DFT results

* BaCaPt₂Ga₂ (C2/m): r2SCAN meta-GGA density of states within about 0.4 eV of the Fermi energy 0.543 states/eV per atom
* (001) Rh₅NiIn₆ surface (P2/m), d_slab = 13.7 Å: optB88-vdW density of states within about 0.2 eV of the Fermi energy 0.439 states/eV per atom
* (112̄0) VNiGa surface (P6₃/mmc), d_slab = 8.2 Å: HSE03 vacuum work function 5.02 eV
* (100) VZnGa₂ surface (I4̄m2), d_slab = 5.4 Å: PET-OMat-S (machine-learned potential) specific surface energy 1.50 J m⁻²
* MnGa2S2Se2 (P1): r²SCAN+rVV10 calculated largest E_g near the Fermi energy 1.892 eV, calculated E_LUMO − E_HOMO 1.892 eV
* Ta₈Cr₁₅Mo (R3̄m): HSE06 hybrid DFT density of states within about 0.4 eV of the Fermi energy 0.627 states/eV per atom
* Sc₄InGaON₅ (P1), closely spaced dopants: HSE06 hybrid DFT calculated E_LUMO − E_HOMO 0.000 eV
* Ti2Pd2GaBi (I-42d), (110) surface, 4.3 Å film: optB88-vdW E_vac − E_CBM 4.16 eV
* KAgZrF₆ (P312), neutral interstitial K (Kᵢ), supercell size: 27 atoms: HSE06 hybrid DFT calculated largest E_g near the Fermi energy 3.097 eV, calculated E_LUMO − E_HOMO 1.225 eV, net spin magnetic moment per cell 1 Bohr magnetons, highest spin moment of any atom 0.167 Bohr magnetons
* (101̄1) FePt₄ surface (R3̄m), d_slab = 9.4 Å: MS-PBEl vacuum work function 5.30 eV
* K2TeBr4I2 (C2/m), (001) surface, 6.4 Å film: HISS E_vac − E_CBM 3.74 eV
* FePd₆Au₅ (Cmmm): r2SCAN meta-GGA net magnetic moment μ 0.38 μ_B/atom